With PET-OMat-S (machine-learned potential), we obtain for N2 Nb1 V1 in P-6m2 (+3% biaxial strain in the (11-20) plane) an energy relative to the unstrained cell of 30.03 meV/atom and a mean in-plane stress, positive in tension of 15.62 GPa.

Calculations on a sheet of PtSe2 (+1% uniaxial strain in its plane, at right angles to a shortest lattice vector) with PET-OMAD-S+D3(BJ) (machine-learned potential) yield an energy relative to the unstrained cell of 0.626 meV/atom and a uniaxial stress, positive in tension of 0.513 N/m.

With GGA-PBE, we obtain for Al1 Ga1 In1 Sb3 in P3m1 (+6.75% shear strain between [1-100] and [0001]) an energy relative to the unstrained cell of 10.21 meV/atom and a shear stress of 1.546 GPa.

With SevenNet-l3i5 (machine-learned potential), we obtain for TaNbO5 in P21/m (+2.4% biaxial strain in the (001) plane) an energy relative to the unstrained cell of 18.08 meV/atom and a mean in-plane stress, positive in tension of 8.149 GPa.

Calculations on Ge2 Si1 Sn1 in Cm (+2% uniaxial strain along [100], other dimensions held) with DFT-LDA yield an energy relative to the unstrained cell of 3.795 meV/atom and a uniaxial stress, positive in tension of 2.609 GPa.

Calculations on γ-Ge3N4 in Fd-3m (+3% uniaxial strain along [001], other dimensions held) with GGA-PBEsol (remark: doubtful) yield an energy relative to the unstrained cell of 9.668 meV/atom.

With PET-OMAD-S (machine-learned potential), we obtain for a two-dimensional crystal of Al1 Se4 V1 (+0.75% biaxial strain in its plane) an energy relative to the unstrained cell of 0.809 meV/atom and a mean in-plane stress, positive in tension of 0.509 N/m.

With MACE-MPA-0 (machine-learned potential), we obtain for stranskiite (CuZn2As2O8) (+2.25% biaxial strain in the (010) plane) an energy relative to the unstrained cell of 4.107 meV/atom and a mean in-plane stress, positive in tension of 2.224 GPa.

Calculations on Ba2SnTiO6 in P4mm (+1.5% shear strain between [001] and [100]) with SevenNet-0 (machine-learned potential) yield an energy relative to the unstrained cell of 0.866 meV/atom and a shear stress of 1.318 GPa.

Calculations on Sr2HfSnO6 in I4/m (+1% uniaxial strain along [110]) with DFT-LDA yield an energy relative to the unstrained cell of 1.031 meV/atom and a uniaxial stress, positive in tension of 2.542 GPa.

With GFN1-xTB (tight binding), we obtain for a two-dimensional crystal of S1 Se1 W1 (+4% uniaxial strain along a shortest lattice vector, other dimensions held) an energy relative to the unstrained cell of 15.32 meV/atom and a uniaxial stress, positive in tension of 3.823 N/m.

Calculations on Hf4ZrC2N3 in Imm2 (-3% biaxial strain in the (001) plane) with PET-OMat-S (machine-learned potential) yield an energy relative to the unstrained cell of 36.81 meV/atom and a mean in-plane stress, positive in tension of -17.13 GPa.

Calculations on skutterudite iridium triantimonide (+1.6% uniaxial strain along [111]) with r²SCAN yield an energy relative to the unstrained cell of 3.127 meV/atom and a uniaxial stress, positive in tension of 2.465 GPa.

With CHGNet 0.3.0 (machine-learned potential), we obtain for Al1 Cu2 Ga1 O4 in Pnnm (-3% biaxial strain in the (001) plane) an energy relative to the unstrained cell of 22.96 meV/atom and a mean in-plane stress, positive in tension of -12.12 GPa.

Calculations on Rh1 Ru1 in P2/m (+2.25% biaxial strain in the (010) plane) with rev-vdW-DF2 (remark: doubtful: it includes the strain energy of another functional's geometry) yield an energy relative to the unstrained cell of 36.30 meV/atom.

With PET-OMat-S+D3(BJ) (machine-learned potential), we obtain for K2Li3GaO4 in P21/c (-0.8% biaxial strain in the (001) plane) an energy relative to the unstrained cell of 0.631 meV/atom and a mean in-plane stress, positive in tension of -1.050 GPa.